DFT results

We ran LDA+SOC on Pt2S2SeTe in #11 (P = 2 GPa) and found that its density of states within about 0.4 eV of the Fermi level is 0.294 states/eV per atom.

We ran DFT (r2SCAN) on Pt7Ni4 in P-1 and found that its density of states within about 0.4 eV of the Fermi level is 1.036 states/eV per atom, its spin polarisation near the Fermi level is -48.20 % and its largest spin moment on one atom is 0.983 μB.

When Au5Zn in P-62m is calculated with PET-OMat-S (machine-learned potential), the elastic constant C44 is 20.55 GPa, the Poisson's ratio (Hill average) is 0.434, the longitudinal speed of sound in a polycrystal is 2.993 km/s, the transverse speed of sound in a polycrystal is 1.018 km/s and the elastic Debye temperature is 132.8 K.

We ran hybrid DFT (HSE06) on Cd2AlIn3O8 in #166 and found that its volume is 13 Å³/atom.

We ran hybrid DFT (HSE06) on PtSeO4 in #63 (lattice parameters set to NiSeO4 values) and found that its theoretical band gap is 0.9 eV.

When FeMnNi3 in #44 is calculated with DFT (r2SCAN) (remark: doubtful: it relaxed to a cell whose proportions differ from the given one's by over 8%), the net magnetic moment is 1.7 μB/atom.

When MoAu5 in #65 is calculated with DFT (r2SCAN) (remark: not the ground state), the net magnetic moment is 0.5 μB/atom.

When Pb3HgTe4 in P-1 (P-1 order) is calculated with DFT (PBEsol), the formation energy is -0.3 eV/atom.